Calculated properties

| Compound | Symmetry | Case | Theory | Remark | Result |
|---|---|---|---|---|---|
| ZrSiO4 | I41/amd | P on Si's site next to Y on Zr's site, in its lowest form at each charge | DFT-HSE06 | the supercell may bias an open shell's anisotropy; not checked against measurements | slope of the formation energy with tensile biaxial strain in the (001) plane (charge +1, Fermi level at the valence band top) -201 meV/%; slope of the formation energy with tensile strain under uniaxial stress along [100] (charge +1, Fermi level at the valence band top, minimum over orientations) -113 meV/%; slope of the formation energy with tensile strain under uniaxial stress along [100] (charge +1, Fermi level at the valence band top, maximum over orientations) -80 meV/% |
| HfO2 | Pca21 | Sc on Hf's site next to a vacancy of O, in its lowest form at each charge | DFT-HSE06 | the supercell may bias an open shell's anisotropy; not checked against measurements | slope of the formation energy with tensile biaxial strain in the (001) plane (charge 0) 45 meV/%; slope of the formation energy with tensile strain under uniaxial stress along [100] (charge 0) 24 meV/% |